DFT results

- ordered In$_{0.5}$Ga$_{0.5}$P [Pm], germanium incorporated on the phosphorus sublattice (Ge$_\text{P}$) (site 4 of 6), 1-in-12 replacement: PBEsol lattice constant a 6.985 Å, lattice constant b 3.963 Å, lattice constant c 9.924 Å, mean distance from the doped site to its 4 nearest neighbours 2.492 Å, change in volume per atom 0.948 %